r2SCAN gives Ba1 La3 (No. 123) a R(450 nm) of 65 %, a R(550 nm) of 63 %, a R(633 nm) of 65 % and a R(650 nm) of 65 %. r2SCAN+U gives Mg1 O16 Ti3 V5 (No. 1) an average QTAIM atomic volume of Mg of 4.5 Å³, an average QTAIM atomic volume of Ti of 7.0 Å³, an average QTAIM atomic volume of V of 7.5 Å³ and an average QTAIM atomic volume of O of 13.2 Å³. r2SCAN+rVV10 shifted to the HSE06 gap predicts that Cl6 Cs3 Sc1 (No. 15) has a direct absorption edge (α = 1 μm⁻¹) of 5.78 eV, a calculated offset of the absorption onset above the band gap of 0.14 eV, a direct absorption edge (α = 10 μm⁻¹) of 5.89 eV, an absorption coefficient at 589 nm from direct transitions of 0.00 per μm and an ideal PCE at 0.5 μm absorber thickness (direct transitions only) of 0.0 %. r2SCAN predicts that Ga2 Pd3 Sr3 (No. 63) has an interband ε2 at 0.5 eV of 83, an interband ε2 at 0.75 eV of 46, an interband ε2 at 1 eV of 36, an interband ε2 at 1.25 eV of 27, an interband ε2 at 1.5 eV of 20 and an interband ε2 at 2 eV of 12. r2SCAN predicts that VMoNi2 (P4/mmm) has a density of states at the Fermi energy of 0.70 per eV per atom. r2SCAN gives Pd4 Sc3 Sn4 (No. 71) a worst-axis ρ0λ of 29.3 ×10⁻¹⁶ Ω m². r2SCAN+rVV10 gives Ba3 P4 (No. 43) an energy above the ground-state hull of 0.0 meV atom⁻¹, an E_coh of 4.17 eV/atom and a calculated density of 4.26 g/cm^3. r2SCAN+rVV10 predicts that Ba2AgNpS5 (Cmc21) has a net spin moment of 0.00 μB/atom. r2SCAN+U shifted to the HSE06 gap gives La5 Mo2 O12 (No. 1) a principal index of refraction at λ = 589 nm with vibration direction 11° from c of 2.13, a n (λ = 589 nm, E at 23° to b) of 2.27 and a refractive index at 589 nm for light polarized at 16° to a of 2.34. r2SCAN predicts that NiPt2 (Pnma) has a worst-axis ρ0λ of 15.6 ×10⁻¹⁶ Ω m² and a spin polarisation of the current of 25 %. r2SCAN predicts that Co2 La4 Rh1 (No. 122) has a mean Bader charge on lanthanum atoms of 1.07 e, a mean Bader charge on cobalt atoms of -1.35 e and a mean Bader charge on rhodium atoms of -1.57 e. r2SCAN+rVV10 gives Be1 Cs2 Rb2 Sb2 (No. 166) a DOS effective mass md* of the conduction band of 0.36 m_e, a Nc at 300 K of 5.3e+18 cm⁻³, a CB1–CB2 separation of 0.81 eV, a mh* of 3.2 m_e, a valence-band density-of-states effective mass of 7.6 m_e and a valence-band effective DOS at 300 K of 5.3e+20 cm⁻³. r2SCAN predicts that Ba1 Fe1 Li3 N3 (No. 148) has an average volume per atom of 12.9 A^3/atom. r2SCAN predicts that Rb3 Se1 Te1 (No. 174) has a r2SCAN band gap without spin-orbit coupling of 1.30 eV. r2SCAN+rVV10 gives S2 Sb1 Se3 Sn6 (No. 12) a plasma frequency ωp of 3.14 eV, an RMS Fermi velocity of 6.03 ×10⁵ m/s, a product of electrical resistivity ρ and carrier mean free path λ of 32.6 ×10⁻¹⁶ Ω m², a smallest intraband plasma frequency of 2.62 eV, a Drude plasma energy (maximum over directions) of 3.98 eV and a resistivity–mean free path product along the best axis of 22.1 ×10⁻¹⁶ Ω m². r2SCAN predicts that Sc3InGa2 (P4/mmm) has a number of 3d electrons per scandium atom in filled states of 1.9, a centroid of the occupied Sc 3d PDOS (EF = 0) of -1.70 eV, a number of 5s electrons per indium atom in filled states of 1.1, a centroid of the occupied In 5s PDOS (EF = 0) of -5.94 eV, a number of 5p electrons per indium atom in filled states of 2.4 and a centroid of the occupied In 5p PDOS (EF = 0) of -2.65 eV. HSE06 predicts that F5 Ga1 In2 (No. 123) has a calculated smallest direct gap of 3.99 eV and a calculated SOC-corrected band gap of 3.74 eV. r2SCAN predicts that Sr4 Y1 Zn5 (No. 123) has an average QTAIM atomic volume of Sr of 21.8 Å³, an average QTAIM atomic volume of Y of 18.6 Å³ and an average QTAIM atomic volume of Zn of 34.2 Å³. r2SCAN predicts that Cs1 K3 O5 Sb2 (No. 8) has an energy above the ground-state hull of 22 meV atom⁻¹, an E_coh of 3.70 eV/atom, a calculated density of 3.81 g/cm^3 and an E_form (SOC) of -1.646 eV/atom. r2SCAN gives Co1 Fe3 (No. 63) a magnetic moment on the cobalt atom of 1.92 Bohr magnetons. r2SCAN gives L21 Ru2VGa a plasma frequency ωp of 2.13 eV, an RMS Fermi velocity of 4.16 ×10⁵ m/s and a product of electrical resistivity ρ and carrier mean free path λ of 46.0 ×10⁻¹⁶ Ω m². r2SCAN+rVV10 gives Am1 K1 S4 Si1 (No. 4) a μ0M of 0.40 T. r2SCAN predicts that Au1 Bi1 C2 Ti4 (No. 187) has a Re εr at 633 nm wavelength of -4.3 and an optical dielectric constant (imaginary part, 633 nm) of 19. r2SCAN predicts that Zr5Al3 (P63/mcm) has an average volume per atom of 20.8 A^3/atom. r2SCAN predicts that MoIr2Si3 (Pmc21) has an average QTAIM atomic volume of Mo of 14.7 Å³, an average QTAIM atomic volume of Ir of 19.7 Å³ and an average QTAIM atomic volume of Si of 10.9 Å³. r2SCAN gives YSc2Ni (Cmcm) an E_f of -0.21 eV/atom. r2SCAN gives Pu1 S4 Th1 (No. 123) an average volume per atom of 23.8 A^3/atom. r2SCAN predicts that Sr2LaNi4Ga2 (C2/m) (remark: metallic, and in good metals electrons carry most of the heat) has a ratio of bulk modulus to shear modulus of 2.35, a longitudinal sound velocity of 3.64 km/s, a transverse speed of sound of 1.90 km/s, an average sound velocity of 2.12 km/s, a θ_Debye of 231 K and a κph,min of 0.55 W m⁻¹ K⁻¹. r2SCAN gives Ag1 Ba3 Zn3 (No. 12) a worst-axis ρ0λ of 45.4 ×10⁻¹⁶ Ω m². r2SCAN+rVV10 gives the 119Sn Mössbauer spectrum of K3Bi3SnTe8 (R-3m) a δ(Sn) relative to CaSnO3 or SnO2 of 1.67 mm/s, a Sn quadrupole splitting of -0.02 mm/s, a principal component of the electric field gradient at the tin site of 0.186 ×10²¹ V/m² and a Sn-site field-gradient asymmetry parameter of 0.00. r2SCAN gives Ca1 In1 Ir1 Zn1 (No. 12) a R(450 nm) of 51 %, a R(550 nm) of 57 %, a R(633 nm) of 56 % and a R(650 nm) of 56 %. r2SCAN shifted to the HSE06 gap + spin-orbit coupling gives caesium bismuth bromide perovskite an index of refraction at 589 nm for light polarized perpendicular to the c-axis of 2.36 and a refractive index nc at 589 nm of 2.38.